With HSE, we obtain for H migration by the interstitial mechanism in α-Al2O3 in R-3c (path: the lowest for long-range travel, charge -1) (remark: not checked against measurements) a ΔP_min, lowest principal value of the transition-state elastic dipole tensor less the orientational average of the ground-state one (P > 0 for expansion) of -8.2 eV, an intermediate principal value of the saddle-point elastic dipole tensor relative to the orientation-averaged ground state (positive = expansive) of 8.1 eV and a maximum eigenvalue of the elastic dipole difference P_saddle − ⟨Pgs⟩, with ⟨ ⟩ the average over orientations (positive = expansive) of 10.5 eV. With RPBE, we obtain for oxygen hopping between interstitial positions in face-centered cubic gold (path: the lowest for long-range travel) (remark: the same calculation in PBEsol missed its lab check) a ΔP_min, lowest principal value of the transition-state elastic dipole tensor less the orientational average of the ground-state one (P > 0 for expansion) of -0.9 eV, an intermediate principal value of the saddle-point elastic dipole tensor relative to the orientation-averaged ground state (positive = expansive) of -0.3 eV and a maximum eigenvalue of the elastic dipole difference P_saddle − ⟨Pgs⟩, with ⟨ ⟩ the average over orientations (positive = expansive) of -0.3 eV. Calculations on vacancy-mediated ruthenium diffusion on the iridium sublattice in fcc iridium in Fm-3m (path: the lowest for long-range travel) with RPBE (remark: a rival form or path lies close; the same calculation in PBEsol missed its lab check) yield a ΔP_min, lowest principal value of the transition-state elastic dipole tensor less the orientational average of the ground-state one (P > 0 for expansion) of 1.2 eV, an intermediate principal value of the saddle-point elastic dipole tensor relative to the orientation-averaged ground state (positive = expansive) of 4.8 eV and a maximum eigenvalue of the elastic dipole difference P_saddle − ⟨Pgs⟩, with ⟨ ⟩ the average over orientations (positive = expansive) of 18.0 eV. With r²SCAN, we obtain for vacancy-mediated yttrium diffusion on the indium sublattice in bixbyite indium(III) oxide in Ia-3 (path: the lowest for long-range travel, charge -3) (remark: a rival form or path lies close; not checked against measurements) a ΔP_min, lowest principal value of the transition-state elastic dipole tensor less the orientational average of the ground-state one (P > 0 for expansion) of -11.5 eV, an intermediate principal value of the saddle-point elastic dipole tensor relative to the orientation-averaged ground state (positive = expansive) of -0.8 eV and a maximum eigenvalue of the elastic dipole difference P_saddle − ⟨Pgs⟩, with ⟨ ⟩ the average over orientations (positive = expansive) of 8.4 eV. Calculations on vacancy-mediated boron diffusion on the carbon sublattice in 4H-silicon carbide (path: the lowest for long-range travel within one plane, charge -1) with r²SCAN (remark: a rival form or path lies close; not checked against measurements) yield a ΔP_min, lowest principal value of the transition-state elastic dipole tensor less the orientational average of the ground-state one (P > 0 for expansion) of -12.1 eV, an intermediate principal value of the saddle-point elastic dipole tensor relative to the orientation-averaged ground state (positive = expansive) of -11.3 eV and a maximum eigenvalue of the elastic dipole difference P_saddle − ⟨Pgs⟩, with ⟨ ⟩ the average over orientations (positive = expansive) of 30.9 eV. Calculations on tin hopping between interstitial positions in hafnium orthosilicate (HfSiO4) in I41/amd (path: the lowest for long-range travel along one line, charge +4) with GGA-PBEsol (remark: a rival form or path lies close; not checked against measurements) yield a ΔP_min, lowest principal value of the transition-state elastic dipole tensor less the orientational average of the ground-state one (P > 0 for expansion) of -11.1 eV, an intermediate principal value of the saddle-point elastic dipole tensor relative to the orientation-averaged ground state (positive = expansive) of -0.2 eV and a maximum eigenvalue of the elastic dipole difference P_saddle − ⟨Pgs⟩, with ⟨ ⟩ the average over orientations (positive = expansive) of 11.7 eV. With HSE, we obtain for sodium hopping between interstitial positions in IGZO (InGaZnO4) in P2/m (with its cations ordered, path: the lowest for long-range travel along one line, charge +1) (remark: a rival form or path lies close; not checked against measurements) a ΔP_min, lowest principal value of the transition-state elastic dipole tensor less the orientational average of the ground-state one (P > 0 for expansion) of -0.1 eV, an intermediate principal value of the saddle-point elastic dipole tensor relative to the orientation-averaged ground state (positive = expansive) of 6.0 eV and a maximum eigenvalue of the elastic dipole difference P_saddle − ⟨Pgs⟩, with ⟨ ⟩ the average over orientations (positive = expansive) of 10.9 eV. Calculations on manganese hopping between interstitial positions in diamond (carbon) (path: the lowest for long-range travel, charge 0) with r²SCAN (remark: a change of spin could lower the barrier; this method missed its lab check) yield a ΔP_min, lowest principal value of the transition-state elastic dipole tensor less the orientational average of the ground-state one (P > 0 for expansion) of -28.7 eV, an intermediate principal value of the saddle-point elastic dipole tensor relative to the orientation-averaged ground state (positive = expansive) of 21.1 eV and a maximum eigenvalue of the elastic dipole difference P_saddle − ⟨Pgs⟩, with ⟨ ⟩ the average over orientations (positive = expansive) of 21.1 eV. With r²SCAN, we obtain for vacancy-mediated platinum diffusion on the titanium sublattice in rock-salt titanium mononitride in Fm-3m (path: the lowest for long-range travel) (remark: not checked against measurements) a ΔP_min, lowest principal value of the transition-state elastic dipole tensor less the orientational average of the ground-state one (P > 0 for expansion) of 3.8 eV, an intermediate principal value of the saddle-point elastic dipole tensor relative to the orientation-averaged ground state (positive = expansive) of 4.1 eV and a maximum eigenvalue of the elastic dipole difference P_saddle − ⟨Pgs⟩, with ⟨ ⟩ the average over orientations (positive = expansive) of 27.2 eV. Calculations on vacancy-mediated rhenium diffusion on the cobalt sublattice in CaF2-type cobalt disilicide (path: the lowest for long-range travel) with RPBE (remark: not checked against measurements) yield a ΔP_min, lowest principal value of the transition-state elastic dipole tensor less the orientational average of the ground-state one (P > 0 for expansion) of -0.4 eV, an intermediate principal value of the saddle-point elastic dipole tensor relative to the orientation-averaged ground state (positive = expansive) of 4.3 eV and a maximum eigenvalue of the elastic dipole difference P_saddle − ⟨Pgs⟩, with ⟨ ⟩ the average over orientations (positive = expansive) of 10.3 eV. With HSE, we obtain for zinc hopping between interstitial positions in diamond cubic silicon (path: the lowest for long-range travel, charge 0) (remark: the same calculation in r2SCAN missed its lab check) a ΔP_min, lowest principal value of the transition-state elastic dipole tensor less the orientational average of the ground-state one (P > 0 for expansion) of -9.8 eV, an intermediate principal value of the saddle-point elastic dipole tensor relative to the orientation-averaged ground state (positive = expansive) of 6.4 eV and a maximum eigenvalue of the elastic dipole difference P_saddle − ⟨Pgs⟩, with ⟨ ⟩ the average over orientations (positive = expansive) of 6.4 eV. With GGA-PBEsol, we obtain for chlorine hopping between interstitial positions in magnesia (MgO) in Fm-3m (path: the lowest for long-range travel, charge +1) (remark: not checked against measurements) a ΔP_min, lowest principal value of the transition-state elastic dipole tensor less the orientational average of the ground-state one (P > 0 for expansion) of -10.0 eV, an intermediate principal value of the saddle-point elastic dipole tensor relative to the orientation-averaged ground state (positive = expansive) of -2.1 eV and a maximum eigenvalue of the elastic dipole difference P_saddle − ⟨Pgs⟩, with ⟨ ⟩ the average over orientations (positive = expansive) of 9.9 eV. Calculations on vacancy-mediated titanium diffusion on the indium sublattice in cubic indium(III) phosphide in F-43m (path: the lowest for long-range travel, charge -2) with GGA-PBEsol (remark: the same calculation in r2SCAN missed its lab check) yield a ΔP_min, lowest principal value of the transition-state elastic dipole tensor less the orientational average of the ground-state one (P > 0 for expansion) of -1.1 eV, an intermediate principal value of the saddle-point elastic dipole tensor relative to the orientation-averaged ground state (positive = expansive) of 0.7 eV and a maximum eigenvalue of the elastic dipole difference P_saddle − ⟨Pgs⟩, with ⟨ ⟩ the average over orientations (positive = expansive) of 4.2 eV. Calculations on vacancy-mediated vanadium diffusion on the molybdenum sublattice in body-centered cubic molybdenum (path: the lowest for long-range travel) with RPBE (remark: a rival form or path lies close; the same calculation in PBEsol missed its lab check) yield a ΔP_min, lowest principal value of the transition-state elastic dipole tensor less the orientational average of the ground-state one (P > 0 for expansion) of -1.5 eV, an intermediate principal value of the saddle-point elastic dipole tensor relative to the orientation-averaged ground state (positive = expansive) of 3.6 eV and a maximum eigenvalue of the elastic dipole difference P_saddle − ⟨Pgs⟩, with ⟨ ⟩ the average over orientations (positive = expansive) of 3.6 eV. With r²SCAN, we obtain for tungsten hopping between interstitial positions in diamond-cubic germanium in Fd-3m (path: the lowest for long-range travel, charge 0) (remark: a change of spin could lower the barrier; a rival form or path lies close; this method missed its lab check) a ΔP_min, lowest principal value of the transition-state elastic dipole tensor less the orientational average of the ground-state one (P > 0 for expansion) of 5.8 eV, an intermediate principal value of the saddle-point elastic dipole tensor relative to the orientation-averaged ground state (positive = expansive) of 6.4 eV and a maximum eigenvalue of the elastic dipole difference P_saddle − ⟨Pgs⟩, with ⟨ ⟩ the average over orientations (positive = expansive) of 13.3 eV. Calculations on C migration by the interstitial mechanism in α-quartz GeO2 in P3121 (path: the lowest for long-range travel along one line, charge 0) with HSE (remark: a rival form or path lies close; not checked against measurements) yield a ΔP_min, lowest principal value of the transition-state elastic dipole tensor less the orientational average of the ground-state one (P > 0 for expansion) of -14.6 eV, an intermediate principal value of the saddle-point elastic dipole tensor relative to the orientation-averaged ground state (positive = expansive) of 4.3 eV and a maximum eigenvalue of the elastic dipole difference P_saddle − ⟨Pgs⟩, with ⟨ ⟩ the average over orientations (positive = expansive) of 5.6 eV. Calculations on Ge migration by the vacancy mechanism in zinc-blende GaAs in F-43m (path: the lowest for long-range travel, on Ga's site, paired with a vacancy of Ga, charge -2) with HSE (remark: the same calculation in r2SCAN missed its lab check) yield a ΔP_min, lowest principal value of the transition-state elastic dipole tensor less the orientational average of the ground-state one (P > 0 for expansion) of -3.7 eV, an intermediate principal value of the saddle-point elastic dipole tensor relative to the orientation-averaged ground state (positive = expansive) of -1.1 eV and a maximum eigenvalue of the elastic dipole difference P_saddle − ⟨Pgs⟩, with ⟨ ⟩ the average over orientations (positive = expansive) of 5.9 eV. With GGA-PBEsol, we obtain for lithium hopping between interstitial positions in wurtzite aluminum nitride (path: the lowest for long-range travel along one line, charge +1) (remark: not checked against measurements) a ΔP_min, lowest principal value of the transition-state elastic dipole tensor less the orientational average of the ground-state one (P > 0 for expansion) of -1.4 eV, an intermediate principal value of the saddle-point elastic dipole tensor relative to the orientation-averaged ground state (positive = expansive) of 4.4 eV and a maximum eigenvalue of the elastic dipole difference P_saddle − ⟨Pgs⟩, with ⟨ ⟩ the average over orientations (positive = expansive) of 4.4 eV. Calculations on S migration by the interstitial mechanism in alpha-quartz SiO2 in P3221 (path: the lowest for long-range travel along one line, charge 0) with HSE (remark: a rival form or path lies close; not checked against measurements) yield a ΔP_min, lowest principal value of the transition-state elastic dipole tensor less the orientational average of the ground-state one (P > 0 for expansion) of -5.0 eV, an intermediate principal value of the saddle-point elastic dipole tensor relative to the orientation-averaged ground state (positive = expansive) of -2.3 eV and a maximum eigenvalue of the elastic dipole difference P_saddle − ⟨Pgs⟩, with ⟨ ⟩ the average over orientations (positive = expansive) of 0.9 eV. Calculations on zinc hopping between interstitial positions in zinc-blende Si0.5Ge0.5 (an ordered alloy, path: the lowest for long-range travel, charge 0) with HSE (remark: not checked against measurements) yield a ΔP_min, lowest principal value of the transition-state elastic dipole tensor less the orientational average of the ground-state one (P > 0 for expansion) of -8.8 eV, an intermediate principal value of the saddle-point elastic dipole tensor relative to the orientation-averaged ground state (positive = expansive) of 6.2 eV and a maximum eigenvalue of the elastic dipole difference P_saddle − ⟨Pgs⟩, with ⟨ ⟩ the average over orientations (positive = expansive) of 6.2 eV. With r²SCAN, we obtain for palladium hopping between interstitial positions in hafnia (HfO2) in Pca21 (path: the lowest for long-range travel along one line, charge 0) (remark: not checked against measurements) a ΔP_min, lowest principal value of the transition-state elastic dipole tensor less the orientational average of the ground-state one (P > 0 for expansion) of -5.1 eV, an intermediate principal value of the saddle-point elastic dipole tensor relative to the orientation-averaged ground state (positive = expansive) of 5.3 eV and a maximum eigenvalue of the elastic dipole difference P_saddle − ⟨Pgs⟩, with ⟨ ⟩ the average over orientations (positive = expansive) of 13.6 eV. With RPBE, we obtain for boron hopping between interstitial positions in face-centered cubic platinum (path: the lowest for long-range travel) (remark: the same calculation in PBEsol missed its lab check) a ΔP_min, lowest principal value of the transition-state elastic dipole tensor less the orientational average of the ground-state one (P > 0 for expansion) of -4.5 eV, an intermediate principal value of the saddle-point elastic dipole tensor relative to the orientation-averaged ground state (positive = expansive) of 8.4 eV and a maximum eigenvalue of the elastic dipole difference P_saddle − ⟨Pgs⟩, with ⟨ ⟩ the average over orientations (positive = expansive) of 8.4 eV. Calculations on fluorine hopping between interstitial positions in hcp titanium (path: the lowest for long-range travel) with r²SCAN (remark: the same calculation in PBEsol missed its lab check) yield a ΔP_min, lowest principal value of the transition-state elastic dipole tensor less the orientational average of the ground-state one (P > 0 for expansion) of 3.2 eV, an intermediate principal value of the saddle-point elastic dipole tensor relative to the orientation-averaged ground state (positive = expansive) of 5.2 eV and a maximum eigenvalue of the elastic dipole difference P_saddle − ⟨Pgs⟩, with ⟨ ⟩ the average over orientations (positive = expansive) of 5.3 eV. Calculations on copper hopping between interstitial positions in monoclinic zirconium dioxide in P21/c (path: the lowest for long-range travel within one plane, charge +1) with GGA-PBEsol (remark: not checked against measurements) yield a ΔP_min, lowest principal value of the transition-state elastic dipole tensor less the orientational average of the ground-state one (P > 0 for expansion) of -2.3 eV, an intermediate principal value of the saddle-point elastic dipole tensor relative to the orientation-averaged ground state (positive = expansive) of 12.5 eV and a maximum eigenvalue of the elastic dipole difference P_saddle − ⟨Pgs⟩, with ⟨ ⟩ the average over orientations (positive = expansive) of 16.0 eV. With GGA-PBEsol, we obtain for oxygen hopping between interstitial positions in nickel (Ni) in Fm-3m (path: the lowest for long-range travel) (remark: a rival form or path lies close; the same calculation in RPBE missed its lab check) a ΔP_min, lowest principal value of the transition-state elastic dipole tensor less the orientational average of the ground-state one (P > 0 for expansion) of -7.9 eV, an intermediate principal value of the saddle-point elastic dipole tensor relative to the orientation-averaged ground state (positive = expansive) of 3.5 eV and a maximum eigenvalue of the elastic dipole difference P_saddle − ⟨Pgs⟩, with ⟨ ⟩ the average over orientations (positive = expansive) of 3.5 eV. Calculations on vacancy-mediated germanium diffusion on the silicon sublattice in C54 titanium disilicide in Fddd (path: the lowest for long-range travel along one line) with RPBE (remark: a rival form or path lies close; not checked against measurements) yield a ΔP_min, lowest principal value of the transition-state elastic dipole tensor less the orientational average of the ground-state one (P > 0 for expansion) of -2.9 eV, an intermediate principal value of the saddle-point elastic dipole tensor relative to the orientation-averaged ground state (positive = expansive) of 2.5 eV and a maximum eigenvalue of the elastic dipole difference P_saddle − ⟨Pgs⟩, with ⟨ ⟩ the average over orientations (positive = expansive) of 5.1 eV. With HSE, we obtain for Si migration by the vacancy mechanism in wurtzite ZnO in P63mc (path: the lowest for long-range travel within one plane, on Zn's site, paired with a vacancy of Zn, charge 0) (remark: a rival form or path lies close; not checked against measurements) a ΔP_min, lowest principal value of the transition-state elastic dipole tensor less the orientational average of the ground-state one (P > 0 for expansion) of -8.3 eV, an intermediate principal value of the saddle-point elastic dipole tensor relative to the orientation-averaged ground state (positive = expansive) of -1.1 eV and a maximum eigenvalue of the elastic dipole difference P_saddle − ⟨Pgs⟩, with ⟨ ⟩ the average over orientations (positive = expansive) of 1.2 eV. With GGA-PBEsol, we obtain for oxygen hopping between interstitial positions in bcc tungsten (path: the lowest for long-range travel) (remark: this method missed its lab check) a ΔP_min, lowest principal value of the transition-state elastic dipole tensor less the orientational average of the ground-state one (P > 0 for expansion) of -10.0 eV, an intermediate principal value of the saddle-point elastic dipole tensor relative to the orientation-averaged ground state (positive = expansive) of -1.8 eV and a maximum eigenvalue of the elastic dipole difference P_saddle − ⟨Pgs⟩, with ⟨ ⟩ the average over orientations (positive = expansive) of 8.7 eV. Calculations on H migration by the interstitial mechanism in rock-salt ZrN in Fm-3m (path: the lowest for long-range travel) with r²SCAN (remark: not checked against measurements) yield a ΔP_min, lowest principal value of the transition-state elastic dipole tensor less the orientational average of the ground-state one (P > 0 for expansion) of -3.0 eV, an intermediate principal value of the saddle-point elastic dipole tensor relative to the orientation-averaged ground state (positive = expansive) of 4.2 eV and a maximum eigenvalue of the elastic dipole difference P_saddle − ⟨Pgs⟩, with ⟨ ⟩ the average over orientations (positive = expansive) of 9.0 eV. With GGA-PBEsol, we obtain for H migration by the interstitial mechanism in zinc-blende AlAs in F-43m (path: the lowest for long-range travel, charge +1) (remark: not checked against measurements) a ΔP_min, lowest principal value of the transition-state elastic dipole tensor less the orientational average of the ground-state one (P > 0 for expansion) of -6.2 eV, an intermediate principal value of the saddle-point elastic dipole tensor relative to the orientation-averaged ground state (positive = expansive) of -1.8 eV and a maximum eigenvalue of the elastic dipole difference P_saddle − ⟨Pgs⟩, with ⟨ ⟩ the average over orientations (positive = expansive) of -1.4 eV. With GGA-PBEsol, we obtain for beryllium hopping between interstitial positions in ordered Hf0.5Zr0.5O2 in Pc (an ordered alloy, path: the lowest for long-range travel along one line, charge +2) (remark: a rival form or path lies close; not checked against measurements) a ΔP_min, lowest principal value of the transition-state elastic dipole tensor less the orientational average of the ground-state one (P > 0 for expansion) of -5.2 eV, an intermediate principal value of the saddle-point elastic dipole tensor relative to the orientation-averaged ground state (positive = expansive) of -0.4 eV and a maximum eigenvalue of the elastic dipole difference P_saddle − ⟨Pgs⟩, with ⟨ ⟩ the average over orientations (positive = expansive) of 5.0 eV. With GGA-PBEsol, we obtain for vacancy-mediated gallium diffusion on the tantalum sublattice in θ-tantalum mononitride (path: the lowest for long-range travel within one plane) (remark: a rival form or path lies close; not checked against measurements) a ΔP_min, lowest principal value of the transition-state elastic dipole tensor less the orientational average of the ground-state one (P > 0 for expansion) of 3.1 eV, an intermediate principal value of the saddle-point elastic dipole tensor relative to the orientation-averaged ground state (positive = expansive) of 11.1 eV and a maximum eigenvalue of the elastic dipole difference P_saddle − ⟨Pgs⟩, with ⟨ ⟩ the average over orientations (positive = expansive) of 11.7 eV.